compound & symmetry & case & functional & result \\
\hline
Hf$_2$NbO$_6$ & P$\bar{3}$m1, trigonal & biaxial ε$_∥$ = +1.5%, (0001) plane & MACE-MPA-0 (machine-learned potential) & volume 10.9 A^3/atom \\
FePtNi$_2$ & Pmmm, orthorhombic & - & EAM (force field) & modulus of rigidity (Hill average) 56.71 GPa; polycrystalline Young's modulus (Hill) 154.6 GPa; Poisson's ratio from the Hill-averaged bulk and shear moduli 0.363; longitudinal wave velocity of the polycrystalline aggregate 4.457 km s⁻¹; transverse elastic wave velocity in the polycrystal 2.068 km s⁻¹; elastic-constant Debye temperature T$_D$ 307.0 K \\